compound & space group & system & experiment & functional & result \\
\hline
α-ZnP$_2$O$_6$ & - & absolute temperature 600 K & - & r2SCAN & phonon thermal conductivity (κ$_{ph}$) 2.5 W/mK; phonon thermal conductivity of the isotopically pure crystal 2.5 W/mK; lattice thermal conductivity including grain-boundary scattering (100 nm grains) 2.3 W/mK; phonon thermal diffusivity 0.80 mm²/s; ρc_v 3.10 MJ/(m³ K); anharmonic phonon line width in % of frequency (heat-capacity-weighted average) 4.9 \\
La$_2$B$_4$O$_9$ & P$\bar{1}$ & - & - & r2SCAN & average second-order on-site IFC of La atoms 207 N/m; average second-order on-site IFC of B atoms 515 N/m; average second-order on-site IFC of O atoms 347 N/m \\
grattarolaite (Fe3O3(PO4)) & R3m & - & density 4.06 g/cm³ (single crystal, 298 K, X-ray diffraction) & r²SCAN+U & E_above_hull 6 meV atom⁻¹; crystal density 4.03 g cm⁻³ \\
NbV3O8 & Cm & - & - & r²SCAN+U & specific heat at constant volume at 298 K 0.590 J/(g K) \\